First-principles data

orthorhombic BaMgF4 (010) with a cubic CsCl (110) overlayer, fit 2 by r²SCAN+rVV10 -> work of separation (WoS) 0.378 J/m^2, smallest cross-interface atomic separation 2.92 angstrom, interface dipole (ID) -0.859 eV
cubic Pd13Te3 (111) with a cubic MgPd (111) overlayer by r²SCAN+rVV10 -> work of separation (WoS) 3.42 J/m^2, smallest cross-interface atomic separation 2.63 angstrom, work function of the film minus that of the substrate -1.25 eV
fcc Al (110) with a cubic CoAl (110) overlayer by r²SCAN+rVV10 -> work of separation (WoS) 3.69 J/m^2, smallest cross-interface atomic separation 2.41 angstrom, work function of the film minus that of the substrate 0.831 eV
Pbca PdSe2(001) on P-3m1 Pr2O2Se(01-11) by r²SCAN+rVV10 -> work of separation (WoS) 0.477 J/m^2, smallest cross-interface atomic separation 2.88 angstrom, interface dipole (ID) 0.219 eV
interface between Rh (111) and YVO4 (100) (zircon structure) by r²SCAN+rVV10 (remark: this method failed a lab check: a work of adhesion's change between two substrates) -> interfacial cleavage energy 1.01 J/m^2, work of adhesion (capped at twice the metal surface energy) 1.01 J/m^2, contact angle θ 128 °
R-3m Al4C3(0001) on Pnma Ca2Si(100) by r²SCAN+rVV10 -> work of separation (WoS) 0.728 J/m^2, smallest cross-interface atomic separation 2.68 angstrom, interface dipole (ID) 0.481 eV
zircon-type YVO4 (100) with a scheelite-type CaZnF4 (112) overlayer by r²SCAN+rVV10 -> work of separation (WoS) 1.09 J/m^2, smallest cross-interface atomic separation 1.95 angstrom, interface dipole (ID) -0.816 eV
P41212 Ti5Si4(001) on P4/nmm BaHfN2(001) by r²SCAN+rVV10 (remark: this method failed a lab check: work of separation) -> work of separation (WoS) 1.77 J/m^2
hexagonal ZnO (0001)A with a rhombohedral NaTmS2 (0001) overlayer by r²SCAN+rVV10 -> work of separation (WoS) 1.51 J/m^2, smallest cross-interface atomic separation 2.13 angstrom, interface dipole (ID) -2.96 eV
c-BN (110) with a trigonal CaMg2N2 (0001) overlayer by r²SCAN+rVV10 -> work of separation (WoS) 0.843 J/m^2, smallest cross-interface atomic separation 1.45 angstrom, interface dipole (ID) -1.61 eV
orthorhombic AlInN2 (100) [wurtzite (11-20)] with an orthorhombic LaYO3 (110) overlayer by r²SCAN+rVV10 -> work of separation (WoS) 2.42 J/m^2, smallest cross-interface atomic separation 1.77 angstrom, interface dipole (ID) -2.60 eV
Fd-3m YPt2(110) on Cmc21 Zn2PN3(100) by r²SCAN+rVV10 (remark: this method failed a lab check: work of separation) -> work of separation (WoS) 2.25 J/m^2
Pm-3m NbIr3(100) on P-6m2 WC(10-10) by r²SCAN+rVV10 -> work of separation (WoS) 5.54 J/m^2, smallest cross-interface atomic separation 2.00 angstrom, work function of the film minus that of the substrate -0.418 eV
cubic SrTiO3 (110) with a trigonal Si3N4 (10-10) overlayer by r²SCAN+rVV10 -> work of separation (WoS) 3.17 J/m^2, smallest cross-interface atomic separation 1.65 angstrom, interface dipole (ID) 3.19 eV
zinc-blende AlSb (110) with an α-CdP2 (100) overlayer by r²SCAN+rVV10 -> work of separation (WoS) 0.496 J/m^2, smallest cross-interface atomic separation 2.47 angstrom, interface dipole (ID) -0.389 eV
R-3m BaTiF6(10-10) on P21/c TaON(100) by r²SCAN+rVV10 -> work of separation (WoS) 0.764 J/m^2, smallest cross-interface atomic separation 2.18 angstrom, interface dipole (ID) -1.08 eV
PbFCl-type BaHCl (001) with a PbFCl-type BaHBr (001) overlayer by r²SCAN+rVV10 -> work of separation (WoS) 0.565 J/m^2, smallest cross-interface atomic separation 3.32 angstrom, interface dipole (ID) 0.518 eV
I4/mmm Pa(110) on Fd-3m NdPt2(111) by r²SCAN+rVV10 -> work of separation (WoS) 3.06 J/m^2, smallest cross-interface atomic separation 2.79 angstrom, work function of the film minus that of the substrate -0.307 eV
X1-La2SiO5 (100) with an orthorhombic GeSe (100) overlayer by r²SCAN+rVV10 -> work of separation (WoS) 0.649 J/m^2, smallest cross-interface atomic separation 1.92 angstrom, interface dipole (ID) 1.71 eV
fcc Au (111) with a tetragonal Nb3Si (110) overlayer by r²SCAN+rVV10 -> work of separation (WoS) 3.98 J/m^2, smallest cross-interface atomic separation 2.70 angstrom, work function of the film minus that of the substrate -0.725 eV
cubic CsCl (110) with a cubic RbAu (110) overlayer by r²SCAN+rVV10 -> work of separation (WoS) 0.566 J/m^2, smallest cross-interface atomic separation 3.40 angstrom, interface dipole (ID) 0.618 eV
orthorhombic PbO (100) with a C15 YPt2 (111) overlayer by r²SCAN+rVV10 (remark: this method failed a lab check: work of separation) -> work of separation (WoS) 0.974 J/m^2
trigonal Te (10-10) with a cubic ZnS (110) overlayer by r²SCAN+rVV10 -> work of separation (WoS) 0.219 J/m^2, smallest cross-interface atomic separation 2.89 angstrom, interface dipole (ID) 0.462 eV
chalcopyrite CaGeN2 (100) with a cubic Tm2O3 (110) overlayer by r²SCAN+rVV10 -> work of separation (WoS) 1.95 J/m^2, smallest cross-interface atomic separation 2.16 angstrom, interface dipole (ID) -0.0769 eV
cubic Ge (110) with a cubic CeO2 (110) overlayer, fit 2 by r²SCAN+rVV10 -> work of separation (WoS) 1.60 J/m^2, smallest cross-interface atomic separation 1.83 angstrom, interface dipole (ID) -1.30 eV
rhombohedral InSe (0001) with a cubic GaAs (111)B overlayer by r²SCAN+rVV10 -> work of separation (WoS) 0.342 J/m^2, smallest cross-interface atomic separation 2.53 angstrom, interface dipole (ID) 0.555 eV
rhombohedral PdCoO2 (01-12) with a TiSi2 (001) [Cmcm] overlayer by r²SCAN+rVV10 -> work of separation (WoS) 2.50 J/m^2, smallest cross-interface atomic separation 1.72 angstrom, work function of the film minus that of the substrate -0.545 eV
Pmn21 Cu2ZnSiS4(010) on C2/c Bi2Se3O10(110) by r²SCAN+rVV10 -> work of separation (WoS) 0.231 J/m^2, smallest cross-interface atomic separation 2.10 angstrom, interface dipole (ID) 0.822 eV
rhombohedral Bi2Te2Se (0001) with a rock-salt MgO (100) overlayer by r²SCAN+rVV10 -> work of separation (WoS) 0.314 J/m^2, smallest cross-interface atomic separation 3.36 angstrom, interface dipole (ID) -0.386 eV
I41/amd Sn(110) on Fm-3m TaC(100) by r²SCAN+rVV10 -> work of separation (WoS) 1.11 J/m^2, smallest cross-interface atomic separation 2.39 angstrom, work function of the film minus that of the substrate 0.870 eV
Fm-3m LaBi(100) on Fm-3m CoSi2(111) by r²SCAN+rVV10 -> work of separation (WoS) 1.49 J/m^2, smallest cross-interface atomic separation 2.86 angstrom, work function of the film minus that of the substrate -1.40 eV
tetragonal Bi2O2Te (112) with a CsCl-type NdHg (100) overlayer by r²SCAN+rVV10 (remark: this method failed a lab check: work of separation) -> work of separation (WoS) 0.936 J/m^2